Calculated properties

ωB97M-V//ωB97X-D3(BJ) run on gas-phase abstraction Pt(MeCp)(CH3)3 + Br → Pt(cyclo[C(CH2)CHCHCHCH])(CH3)3 + HBr (remark: this method missed its lab check on transition metals' reaction enthalpies) finished: molar reaction enthalpy ΔrH at T = 298 K = 28.8 kJ/mol, molar Gibbs energy change on reaction at 100 °C and a pressure of 1 bar = 18.9 kJ/mol, molar Gibbs energy change on reaction at 200 °C and a pressure of 1 bar = 15.5 kJ/mol, molar Gibbs energy change on reaction at 300 °C and a pressure of 1 bar = 11.8 kJ/mol, molar Gibbs energy change on reaction at 400 °C and a pressure of 1 bar = 8.0 kJ/mol
r2SCAN+rVV10 run on Ca/Mo co-doped tetragonal HfO2 (P42/nmc) with 3.12% Ca and 3.12% Mo on the cation sites, stress-free, one quasi-random Hf30CaMoO64 cell finished: ECN(Ca) = 7.7, mean bond length around Ca = 2.344 Å, ECN(Hf) = 6.5, mean bond length around Hf = 2.132 Å, ECN(Mo) = 4.0, mean bond length around Mo = 1.795 Å
harmonic transition-state theory on RPBE//rev-vdW-DF2 run on the reaction CCCC(C)O* → CCCCC* + O* on Al/Cu-terminated η2-CuAl(001) (axes b < c < a) (remark: the surface itself rearranges) finished: lg(k_fwd/s⁻¹) at 200 °C = -0.1, lg(k_fwd/s⁻¹) at 300 °C = 2.3, lg(k_fwd/s⁻¹) at 400 °C = 4.0, log10 of the reverse rate coefficient in s⁻¹ per surface site at 300 °C, for unit coverages of the reacting species = -7.0
r²SCAN run on interstitial In in amorphous CaMgSi2O6, charge +3, Fermi level at mid-gap, mean over cells' lowest sites (remark: not checked against measurements; a learned potential made the glass) finished: E_sol vs. bulk In = 1.50 eV, solution energy relative to an isolated In atom = -0.90 eV
r²SCAN run on interstitial hydrogen in amorphous indium hafnium oxide (In:Hf = 5:1), charge -1, as a hydroxyl whose O is bonded to In at 2.23 Å, In at 2.23 Å, In at 2.45 Å, with the next O 1.77 Å from H (remark: a learned potential made the glass; this method's wavenumbers just missed their lab check) finished: harmonic vibrational frequency of the O-H stretch = 3409 cm⁻¹, oxygen–hydrogen bond length = 0.981 Å, H Bader charge = 0.59 e
G0W0@ωB97X-D3(BJ)//ωB97X-D3(BJ) run on gaseous Pb(OH)2, name: dihydroxolead (remark: not checked against measurements) finished: IE of occupied level 2, numbered from the top with degenerate levels merged = 10.5 eV, IE of occupied level 3, numbered from the top with degenerate levels merged = 11.2 eV, IE of occupied level 4, numbered from the top with degenerate levels merged = 13.6 eV, IE of occupied level 5, numbered from the top with degenerate levels merged = 15.3 eV, IE of occupied level 6, numbered from the top with degenerate levels merged = 17.2 eV, IE of occupied level 7, numbered from the top with degenerate levels merged = 29.2 eV
HSE06 run on alpha-aluminum oxide [R-3c], carbon–silicon complex (C_O–Si_Al), in its lowest form at each charge (remark: not checked against measurements) finished: donor level (+/0) above Ev = 3.09 eV, d(ET − EV)/dp, +1/0 level = 2 meV/GPa, pressure coefficient of EC − ε(+1/0) = 50 meV/GPa
LAK on r2SCAN geometries run on amorphous In-Ga-Zn oxide (In:Ga:Zn = 1:1:4), Zn atom (bonded to 4 O; to 5 O without the defect; 2.44 Å from the defect) at an O vacancy with one H 3.6 Å away (charge -1; as H on metal; the missing O was bonded to 2 In and 2 Zn; the metals nearest to the vacant site are In at 1.8 Å, In at 2.1 Å, Zn at 2.3 Å, Zn at 2.4 Å and In at 3.5 Å) (remark: such values missed their lab check; a learned potential made the glass; it may ionize in a larger cell; metals trap two of the electrons, and in HSE06 such forms are almost never as stable as charge +1) finished: ⁶⁷Zn C_Q = 37.7 MHz
r²SCAN run on amorphous In-Zn oxide (In:Zn = 1:2), Zn atom (bonded to 4 O; 3.52 Å from the defect) at an O vacancy holding one H (charge -1; as H on metal; the missing O was bonded to 2 In and 2 Zn; nearest metals In at 1.9 Å, Zn at 2.1 Å, Zn at 2.1 Å, In at 2.2 Å and Zn at 3.5 Å) (remark: not checked against measurements; a learned potential made the glass; it may ionize in a larger cell; metals trap two of the electrons, and in HSE06 such forms are almost never as stable as charge +1; without the cell's charged background, about 0.2 eV higher per unit of positive charge; with the core hole its sign may differ) finished: initial-state ΔBE(Zn 1s) vs. the Zn mean in the defect-free film = -0.09 eV, initial-state zinc 1s core-electron binding energy minus that of the same atom without the defect = -0.14 eV
PBEsol run on Si(111), with one OH on each top Si atom, band of the Hf-Cl stretch of Cl bonded to Hf (mixed with the motion of the slab's own bonds; 2 modes per cell) at the reacting site after the step O-H* + HfCl4 → O-HfCl3* + HCl, 1.2 nm² cell (remark: not checked against measurements; an idealized termination; the product may have lower forms; less sure, as it couples to atoms that were held) finished: IIR per cell (E ⊥ surface) = 20 km/mol
PBEsol run on pentatitanium trisilicide [P6_3/mcm], carbon–vacancy complex (C_i–V_Ti), vacancy on the 4d Ti site (remark: not checked against measurements; a lower pair with a displaced host atom isn't counted; only metastable, as the same atoms are lower as a pair) finished: formation energy relative to the most stable C site in the extreme Ti-rich limit, where a native defect has zero formation energy = 6.74 eV, formation energy relative to the most stable C site in the extreme Si-rich limit, where a native defect has zero formation energy = 5.32 eV, relative formation energy of C (most stable site = 0) at chemical potentials midway between the two limits = 6.03 eV
r2SCAN-D4//ωB97X-D3(BJ) run on the gas-phase dissociation MnCp(C2H4)(CO)2 → MnCp(CO)2 + C2H4 (remark: not checked against measurements; the double hybrid and the other functionals disagree; a ground state's spin is unsure) finished: energy required to break the bond at T = 0 K = 1.47 eV